First-principles data

- hydroxylated monoclinic HfO2(-111) surface with 2.3 terminal and 2.3 bridging OH groups per nm², tricarbonyl(trimethylenemethane)ruthenium adsorbed on a full inhibitor layer of (dimethylamino)trimethylsilane (bound by SiMe3(NMe2) + H* → SiC3H9* + C2H7N; 3.1 per nm²), less one molecule per cell,, 1.31 nm² supercell, gas pressure 10 Pa: transition-state theory on rev-vdW-DF2//r2SCAN+rVV10 (remark: not checked against measurements; the reference layer relaxed to a lower form; with estimated vibrations) common logarithm of the fraction of sites occupied by the intact molecule at equilibrium at 250 °C, disregarding reactions -12.6
- bare Cu(111), H2O adsorbed on a full inhibitor layer of 1,3-dimethylimidazol-2-ylidene (bound by IMe → C5H7N2* + ½ H2; 3.4 per nm²), 1.48 nm² cell, gas at 10 Pa: transition-state theory on r2SCAN+rVV10 (remark: this method missed its lab check on layers' densities and losses) common logarithm of the fraction of sites occupied by the intact molecule at equilibrium at 250 °C, disregarding reactions -6.5
- amorphous Al2O3 with 7.2 OH per nm², MoO2Cl2 adsorbed on a full inhibitor layer of butylsilane (bound by SiH3(nBu) + H* → SiC4H11* + H2; 2.7 per nm²), 1.11 nm² cell, gas at 10 Pa: transition-state theory on r2SCAN+rVV10 (remark: not checked against measurements; one patch of a glass that a learned potential made; the slab has a lower form; with estimated vibrations) common logarithm of the fraction of sites occupied by the intact molecule at equilibrium at 400 °C, disregarding reactions -8.3
- Ru (0001), bare, tris(acetylacetonato)ruthenium adsorbed on a full inhibitor layer of aniline (bound by aniline → C6H6N* + ½ H2; 1.9 per nm²), 1.57 nm² supercell, gas pressure 10 Pa: transition-state theory on r2SCAN+rVV10 (remark: not checked against measurements; it binds more strongly between the inhibitors; rates may be too high at low temperature; with estimated vibrations) common logarithm of the fraction of sites occupied by the intact molecule at equilibrium at 250 °C, disregarding reactions -6.4
- bare CoSi2(111), ending in a Si-Co-Si trilayer, HfCl4 adsorbed on a full inhibitor layer of butanethiol (bound by BuSH → C4H9S* + H*; 3.6 per nm²), 1.10 nm² cell, gas at 10 Pa: transition-state theory on r2SCAN+rVV10 (remark: not checked against measurements; with estimated vibrations) common logarithm of the fraction of sites occupied by the intact molecule at equilibrium at 250 °C, disregarding reactions -9.1
- bare W(110), tetrakis(dimethylamido)hafnium adsorbed on a full inhibitor layer of FC6H4NH2 (bound by FC6H4NH2 → C6H5NF* + ½ H2; 2.7 per nm²), 1.48 nm² cell, gas at 10 Pa: transition-state theory on optB88-vdW//r2SCAN+rVV10 (remark: not checked against measurements; with estimated vibrations) common logarithm of the fraction of sites occupied by the intact molecule at equilibrium at 250 °C, disregarding reactions -4.6
- bare TiC(100), tricarbonyl(trimethylenemethane)ruthenium adsorbed, 1.21 nm² cell, gas at 10 Pa: transition-state theory on rev-vdW-DF2//r2SCAN+rVV10 (remark: not checked against measurements; a lower, reacted state exists) common logarithm of the fraction of sites occupied by the intact molecule at equilibrium at 250 °C, disregarding reactions -2.8
- α-cristobalite SiO2(101) surface with 4.9 NH2 groups per nm², bis(cyclopentadienyl)ruthenium adsorbed, 1.63 nm² supercell, gas pressure 10 Pa: transition-state theory on rev-vdW-DF2//r2SCAN+rVV10 (remark: not checked against measurements; the slab has a lower form; the surface is metastable, as it has a lower form) common logarithm of the fraction of sites occupied by the intact molecule at equilibrium at 250 °C, disregarding reactions -6.8
- bare TiN(100), tricarbonyl(trimethylenemethane)ruthenium adsorbed on a full inhibitor layer of isopropanol (bound by iPrOH → C3H7O* + ½ H2; 5.0 per nm²), less one molecule per cell,, 1.78 nm² cell, gas at 10 Pa: transition-state theory on rev-vdW-DF2//r2SCAN+rVV10 (remark: not checked against measurements; its electronic state is in doubt; with estimated vibrations) common logarithm of the fraction of sites occupied by the intact molecule at equilibrium at 250 °C, disregarding reactions -10.0
- hydroxylated wurtzite ZnO(0001), with 5.6 bridging OH per nm², MoCl5 adsorbed, 1.08 nm² cell, gas at 10 Pa: transition-state theory on HSE06-D3(BJ)//r2SCAN+rVV10 (remark: not checked against measurements; includes a rearrangement of the surface; the polar slab has an unscreened field) common logarithm of the fraction of sites occupied by the intact molecule at equilibrium at 250 °C, disregarding reactions 0.0
- Mo (110), bare, diethylzinc adsorbed on a full inhibitor layer of butanethiol (bound by BuSH → C4H9S* + ½ H2; 5.9 per nm²), 1.54 nm² supercell, gas pressure 10 Pa: transition-state theory on rev-vdW-DF2//r2SCAN+rVV10 (remark: not checked against measurements; with estimated vibrations) common logarithm of the fraction of sites occupied by the intact molecule at equilibrium at 250 °C, disregarding reactions -10.4
- a-MoO3 with 4.1 OH/nm² (Mo native oxide model), tricarbonyl(trimethylenemethane)ruthenium adsorbed on a full inhibitor layer of pyridine (bound by pyridine → C5H4N* + H*; 2.0 per nm²), 1.46 nm² supercell, gas pressure 10 Pa: transition-state theory on HSE06-D3(BJ)//r2SCAN+rVV10 (remark: not checked against measurements; a structure isn't fully relaxed; one patch of a glass that a learned potential made; with estimated vibrations) common logarithm of the fraction of sites occupied by the intact molecule at equilibrium at 250 °C, disregarding reactions -5.3
- OH-covered wurtzite CoO(0001) (5.7 bridging OH/nm²) as a model for the native oxide on Co, bis(cyclopentadienyl)dimethylhafnium adsorbed, 1.40 nm² supercell, gas pressure 10 Pa: transition-state theory on HSE06-D3(BJ)//r2SCAN+rVV10 (remark: not checked against measurements) common logarithm of the fraction of sites occupied by the intact molecule at equilibrium at 250 °C, disregarding reactions -6.2
- bare β-Mo2N(001), tetrakis(dimethylamido)hafnium adsorbed, 1.44 nm² supercell, gas pressure 10 Pa: transition-state theory on r2SCAN+rVV10 (remark: not checked against measurements; r2SCAN+rVV10's magnetism here may be an artefact; the slab has a lower form) common logarithm of the fraction of sites occupied by the intact molecule at equilibrium at 250 °C, disregarding reactions 0.0
- Si(100)-(2×1), with one H on each dimer atom, carrying the product of Si-H* + Ru(dmpd)2 → Si-Ru(dmpd)* + Hdmpd (with further changes of bonds), H2 adsorbed, 1.18 nm² supercell, gas pressure 10 Pa: transition-state theory on rev-vdW-DF2//r2SCAN+rVV10 (remark: not checked against measurements; includes a rearrangement of the surface; the precursor's own reaction is doubtful) common logarithm of the fraction of sites occupied by the intact molecule at equilibrium at 250 °C, disregarding reactions -10.6
- GaN(0001), with OH on three in four of the top Ga atoms and H2O on the rest, HfCl4 adsorbed, 1.05 nm² cell, gas at 10 Pa: transition-state theory on HSE06-D3(BJ)//r2SCAN+rVV10 (remark: not checked against measurements; includes a surface proton's move; the polar slab has an unscreened field; the slab has a lower form) common logarithm of the fraction of sites occupied by the intact molecule at equilibrium at 250 °C, disregarding reactions 0.0
- native oxide of tungsten, modeled as amorphous WO3 with 4.1 OH per nm², tricarbonyl(trimethylenemethane)ruthenium adsorbed on a full inhibitor layer of 3-hexyne (bound by hexyne + H* → C6H11*; 2.7 per nm²), 1.46 nm² supercell, gas pressure 10 Pa: transition-state theory on rev-vdW-DF2//r2SCAN+rVV10 (remark: not checked against measurements; one patch of a glass that a learned potential made; with estimated vibrations) common logarithm of the fraction of sites occupied by the intact molecule at equilibrium at 250 °C, disregarding reactions -8.9
- bare (010) surface plane of NiSi (Pnma indexing, shortest cell edge along b), MoO2Cl2 adsorbed on a full inhibitor layer of aniline (bound by aniline → C6H6N* + H*; 2.7 per nm²), less one molecule per cell,, 1.13 nm² supercell, gas pressure 10 Pa: transition-state theory on optB88-vdW//r2SCAN+rVV10 (remark: not checked against measurements; the slab has a lower form; with estimated vibrations) common logarithm of the fraction of sites occupied by the intact molecule at equilibrium at 400 °C, disregarding reactions 0.0
- Si0.5Ge0.5(100)-(2×1) slab with one H adsorbed on each atom of the surface dimers, GeCl4 adsorbed, 1.22 nm² supercell, gas pressure 10 Pa: transition-state theory on ωB97M-V//r2SCAN+rVV10 (remark: not checked against measurements; one random arrangement of the alloy) common logarithm of the fraction of sites occupied by the intact molecule at equilibrium at 250 °C, disregarding reactions -8.2
- β-Si3N4(0001) with 6.0 OH and 6.0 NH per nm², carrying the product of O-H* + RuCp2 → O-Ru(C5H5)* + CpH, H2 adsorbed, 1.50 nm² cell, gas at 10 Pa: transition-state theory on ωB97M-V//r2SCAN+rVV10 (remark: not checked against measurements; the slab has a lower form) common logarithm of the fraction of sites occupied by the intact molecule at equilibrium at 250 °C, disregarding reactions -5.6
- amorphous Si2N2O substrate exposing 1.7 NH2, 3.4 OH and 3.4 NH sites per square nanometer, tetrakis(dimethylamido)hafnium adsorbed on a full inhibitor layer of (dimethylamino)trimethylsilane (bound by SiMe3(NMe2) + H* → SiC3H9* + C2H7N; 2.5 per nm²), 1.18 nm² supercell, gas pressure 10 Pa: transition-state theory on optB88-vdW//r2SCAN+rVV10 (remark: not checked against measurements; one patch of a glass that a learned potential made; the slab has a lower form; with estimated vibrations) common logarithm of the fraction of sites occupied by the intact molecule at equilibrium at 250 °C, disregarding reactions -7.1